DFT results

Compound; Space group; Method; Remark; Energy relative to the composition-weighted average of MgY2CrB and MgY2MnB in their P4/mmm forms [meV atom⁻¹]
Mg2Y4MnCrB2; I4/mmm; HSE; doubtful: the cell and its end members may not have kept one structure; -6.086